Calculated properties

Compound, Case, Method, Remark, Intrinsic-atomic-orbital (IAO) charge of O (ground state) [e]
SiO2 on Si0.75Ge0.25(001) pseudomorphic to Si, O atom (bonded to 2 Si at 1.62 to 1.64 Å with an angle of 132°; 3.1 Å from the defect's centre; 2.9 Å into the amorphous SiO2 from the interface) at an O vacancy (charge 0; 0.2 Å into the Si0.75Ge0.25 from the interface) in a stack, hybrid DFT (HSE06), one small model of the interface; the alloy is an ordered stand-in, -0.92
SiO2 on InGaZnO4 (both amorphous), O atom (bonded to 1 Ga at 1.84 Å and 2 In at 2.12 to 2.14 Å; 1.3 Å into the amorphous InGaZnO4 from the interface) in a stack, hybrid DFT (HSE06), one small model of the interface, -0.85
SiO2 film on the Si(001) substrate in model 2, O atom (bonded to 2 Si at 1.61 to 1.65 Å with an angle of 137°; 2.3 Å from the defect's centre; 0.3 Å into the amorphous SiO2 from the interface) at an O vacancy with added H (charge -1; 1.1 Å into the Si from the interface) in a stack, hybrid DFT (HSE06), one small model of the interface; the passivant doesn't stay bonded at the defect, -0.90
Al2O3 on GaN(0001), O atom (bonded to 4 Al at 1.79 to 2.09 Å; 4.9 Å into the amorphous Al2O3 from the interface at the Ga face (0001) of GaN) in a stack, hybrid DFT (HSE06), one small model of the interface; the glass has partly ordered, -0.88
monoclinic HfO2(001)/amorphous SiO2 stack, O atom (bonded to 3 Si at 1.77 to 1.81 Å; 4.0 Å from the defect's centre; 4.0 Å into the amorphous SiO2 from the interface) at an O vacancy (charge +2; 3.5 Å into the amorphous SiO2 from the interface) in a stack, hybrid DFT (HSE06), one small model of the interface; includes a wider rearrangement of the stack; atoms move off their sites, -0.87
Hf0.5Zr0.5O2/SiO2 gate stack on Si(001), O atom (bonded to 2 Si at 1.60 Å with an angle of 158°; 3.0 Å into the amorphous SiO2 from the SiO2/Hf0.5Zr0.5O2 interface nearest the channel's upper face) in a stack, hybrid DFT (HSE06), one small model of the interface, -0.92
HfO2 on InGa3Zn2O8 (both amorphous), "O atom (bonded to 1 Zn at 2.14 Å, 2 Hf at 2.17 to 2.33 Å and 1 In at 2.25 Å; 0.7 Å into the amorphous InGa3Zn2O8 from the interface) in a stack", hybrid DFT (HSE06), one small model of the interface, -0.99
amorphous HfO2 on amorphous Al2O3, O atom (bonded to 1 Al at 1.81 Å and 4 Hf at 2.06 to 2.71 Å; 2.3 Å from the defect's centre; 0.5 Å into the amorphous HfO2 from the interface) at an O vacancy (charge -1; spin moment 1 μB; 1.7 Å into the amorphous HfO2 from the interface) in a stack, hybrid DFT (HSE06), one small model of the interface; includes a wider rearrangement of the stack, -0.82
Al2O3/InP(001) stack (In-terminated substrate), O atom (bonded to 1 Al at 1.76 Å and 1 In at 2.14 Å with an angle of 103°; 0.2 Å into the amorphous Al2O3 from the interface) in a stack, hybrid DFT (HSE06), one small model of the interface, -0.88
amorphous Hf0.5Zr0.5O2 on amorphous SiO2, O atom (bonded to 2 Si at 1.63 Å with an angle of 130°; 0.1 Å into the amorphous Hf0.5Zr0.5O2 from the interface) in a stack, hybrid DFT (HSE06), one small model of the interface, -0.94
ZrO2 on Al2O3 (both amorphous), O atom (bonded to 3 Zr at 2.08 to 2.31 Å; 5.2 Å from the defect's centre; 4.5 Å into the amorphous ZrO2 from the interface) at an O vacancy (charge +1; spin moment 1 μB; 1.7 Å into the amorphous ZrO2 from the interface) in a stack, hybrid DFT (HSE06), one small model of the interface; includes a wider rearrangement of the stack; the carrier is trapped on other atoms nearby, -0.83
Al2O3 on the cation-terminated In0.5Ga0.5As(001) surface, O atom (bonded to 1 Al at 1.77 Å and 1 Ga at 1.80 Å with an angle of 116°; 1.8 Å from the defect's centre; 0.1 Å into the amorphous Al2O3 from the interface) at a Ga dangling bond (backed by two As and one O) (charge +1; 0.9 Å into the In0.5Ga0.5As from the interface) in a stack, hybrid DFT (HSE06), one small model of the interface; the alloy is an ordered stand-in, -0.84
amorphous Al2O3 on the (-201) surface of β-Ga2O3, O atom (bonded to 3 Al at 1.77 to 1.93 Å; 3.1 Å from the defect's centre; 3.2 Å into the amorphous Al2O3 from the interface) at an O vacancy with added F (charge +1; 0.9 Å into the amorphous Al2O3 from the interface) in a stack, hybrid DFT (HSE06), one small model of the interface; the glass has partly ordered, -0.88
HfO2 on Ge(001), O atom (bonded to 1 Ge at 1.74 Å and 2 Hf at 2.18 to 2.20 Å; 1.1 Å into the amorphous HfO2 from the interface) in a stack, hybrid DFT (HSE06), one small model of the interface, -0.80
Al2O3-covered Al0.25Ga0.75N(0001), O atom (bonded to 1 Al at 1.87 Å and 2 Ga at 1.96 to 2.01 Å; 0.1 Å from the defect's centre; 1.5 Å into the Al0.25Ga0.75N from the interface at the Ga face (0001) of Al0.25Ga0.75N) at an N vacancy (charge +1; 1.5 Å into the Al0.25Ga0.75N from the interface at the Ga face (0001) of Al0.25Ga0.75N) in a stack, hybrid DFT (HSE06), one small model of the interface; the glass has partly ordered; includes a wider rearrangement of the stack; atoms move off their sites, -0.75
Al2O3/SiO2 gate stack on Si(001), O atom (bonded to 2 Si at 1.62 to 1.63 Å with an angle of 124°; 1.7 Å into the amorphous SiO2 from the SiO2/Al2O3 interface nearest the channel's upper face) in a stack, hybrid DFT (HSE06), one small model of the interface, -0.91